Calculated properties

Compound & Space group & Method & Result \\
\hline
SiNi3Ge2 & P3m1 & PET-OMat-S (machine-learned potential) & Hill shear modulus 17.93 GPa; Hill Young's modulus E_H 51.10 GPa; C11 165.0 GPa; C12 144.6 GPa; C13 64.74 GPa; C33 159.4 GPa \\
Pt3BiSb2 & Cmcm & MACE-MPA-0 (machine-learned potential) & Hill shear modulus 32.08 GPa; Hill Young's modulus E_H 88.21 GPa; Poisson's ratio (Hill) 0.375; isotropic aggregate V_P 3.515 km/s; shear sound speed (polycrystalline) 1.573 km/s; Debye temperature from elastic wave velocities 188.1 K \\